orthorhombic copper germanate (Pmma, #51), tin replacing copper (Sn$_\text{Cu}$), 1 of 6 replaced by rVV10 (remark: not the ground state; doubtful: the moment doesn't fit the electron count, so bands are partly filled on this k-mesh) -> net spin magnetisation per cell 3.271 μ_B, largest single-site spin moment (m$_{max}$) 0.497 μ_B
gold tin telluride AuSn$_{3}$Te$_{4}$ (R3m, #160) by r2SCAN+SOC -> density of electronic states g(E) within roughly 0.4 eV on either side of the Fermi level 0.352 states/eV per atom